[r²SCAN] Ag2Au2Ca in I4/mmm, tetragonal: calculated energy band gap = 0.0 eV
[PBEsol] Ga3AlP2Sb2 in C2, monoclinic (remark: without LO-TO splitting): highest optical phonon frequency at Γ = 420 cm-1
[r²SCAN] GaSc3N4 in Cmmm, orthorhombic: θD from the mean sound velocity = 789.3 K
[LDA] Rb2NaAsBr2Cl4 in I4/mmm: average electronic part of the relative permittivity = 3.482, zero-frequency electronic refractive index (directional average) = 1.866, birefringence (ne − no) = 0.092